Computed values

Task: estimate the r2SCAN+rVV10 result for Bi2SiS5 in C2/c.
Answer: density 5.10 g cm⁻³, energy relative to competing phases 42 meV atom⁻¹ and cohesive energy 3.69 eV/atom

Task: estimate the r2SCAN+U result for MnFeF5 in Pnma.
Answer: largest local moment 4.14 μB, μ_0M_s 0.00 T and FM stabilisation energy against the most favourable competing order -92 meV per magnetic atom

Task: estimate the DFT (r2SCAN) result for Y2NbPd9 in P4/mmm.
Answer: ΔHf -0.74 eV/atom

Q: What does r2SCAN+rVV10 give for InAlBi2 in P-4m2?
A: The magnetization M is 0.00 Bohr magnetons per atom.

Q: What does DFT (r2SCAN) give for Ga5Ge2Bi in R-3m?
A: The ΔHf is 0.04 eV/atom.

Task: estimate the r2SCAN+rVV10 result for Na4AlNH4 in P3m1.
Answer: energy relative to competing phases 30 meV atom⁻¹

Task: estimate the r2SCAN+rVV10 result for SrAuSb in P6_3/mmc.
Answer: shear modulus 33 GPa and Young modulus 83 GPa

Q: What does DFT (r2SCAN) give for ZrNiCu2 in Pnma?
A: The ΔHf is -0.22 eV/atom.

Q: What does r2SCAN+rVV10 give for YAl3S6 in R-3m (remark: the magnetic order is undecided)?
A: The magnetization M is 0.04 Bohr magnetons per atom.

Q: What does r2SCAN+rVV10 give for FeCoRhSbAs4 in P2_1/c?
A: The ΔHf is -0.29 eV/atom.

Task: estimate the DFT (r2SCAN) result for YHfGe2N5 in P21/m.
Answer: density 7.41 g cm⁻³, energy relative to competing phases 110 meV atom⁻¹ and cohesive energy 5.59 eV/atom

Task: estimate the DFT (r2SCAN) result for Sr2MnGeO6 in Fm-3m.
Answer: largest local moment 2.45 μB, μ_0M_s 0.00 T and FM stabilisation energy against the most favourable competing order -17 meV per magnetic atom